DFT results

We ran PBEsol on Cd₂Zn₃Ga₃ (#155) (remark: without LO-TO splitting) and found that its ω_max(Γ) is 202 cm⁻¹.
We ran r2SCAN on Ti₂Mn₂Co₂AlGe (#115) (remark: doubtful) and found that its average volume per atom is 13.4 Å³/atom.
When Pt₆AgAu (#123) (-1.5% (001) biaxial strain) is calculated with r2SCAN, the strain along the (001) plane normal is 2.118 %.
When MgCu₇O₈ (#8) is calculated with r2SCAN, the ΔEf is -0.82 eV/atom.